Q: What does PBEsol on r2SCAN+rVV10 geometries give for a free-standing (101) slab of polar orthorhombic (Pca21) Hf0.5Zr0.5O2 with 8 cation layers (polarization along c, alternating Hf and Zr planes, 1×2 supercell, 1 O²⁻ moved from the negative to the positive surface per 74 Å² cell) (remark: not checked against measurements; the bare film is only metastable)?
A: The surface charge-pair formation energy E_f with respect to the clean film (per pair, negative when favoured) is -1.218 eV.

Task: estimate the rev-vdW-DF2 result for an ordered monolayer of the carboxylic acid C13H26O2 (R-COOH → RCOO* + ½ H2, R = dodecyl) on clean Re(0001) (molecular coverage 5.08 nm⁻², 1 per periodic cell) (remark: this kind of calculation missed its lab check; such tilts were far too large).
Answer: off-normal tilt of the molecular chains 32 deg

Task: estimate the RPBE result for Mo2C (space group Pbcn, #60) (ζ-Fe2N-type, axis choice a < c < b, pulled along [001] under uniaxial-stress conditions) (remark: not checked against measurements; in r2SCAN an instability sets in before the peak).
Answer: engineering tensile strain at peak stress 22.5 %

Task: estimate the r2SCAN result for a near-interface Si dangling bond (three N neighbours) with an extra H, Si3N4 on polar-face GaN (amorphous Si3N4 on GaN(000-1) (N face), interface no. 2, 5.1 Å from the interface into the Si3N4) (remark: one site in one model; this method missed its lab check).
Answer: length of the Si-H bond, charge 0 1.471 angstrom, Si-H stretch harmonic vibrational frequency in the 0 charge state 2288 cm⁻¹, fundamental Si-H stretch frequency (anharmonic), charge state 0 2227 cm⁻¹, harmonic Si–deuterium stretch wavenumber, q = 0 1646 cm⁻¹ and anharmonic ν(Si-D), q = 0 1614 cm⁻¹